First-principles data

mBEEF run on MgC2 [P42/mnm], Co substituting for Mg, 1 in 16 finished: total spin magnetic moment of the cell = 0.999 μB, largest local spin magnetic moment μ_spin = 1.066 μB
r2SCAN run on YVO₃ [Pnma], Cl incorporated on the O sublattice (5-fold site), 1 in every 24 substituted finished: total spin magnetic moment of the cell = 17 μB, largest local spin magnetic moment μ_spin = 1.854 μB
r2SCAN+rVV10 run on rhombohedral Bi₂Te₃, Mn incorporated on the Bi sublattice, 1 in every 14 substituted finished: total spin magnetic moment of the cell = 4 μB, largest local spin magnetic moment μ_spin = 4.189 μB
TASK run on ZnCN2 [C2], Ge substituting for N, 1 in 16 finished: total spin magnetic moment of the cell = 1.004 μB, largest local spin magnetic moment μ_spin = 0.326 μB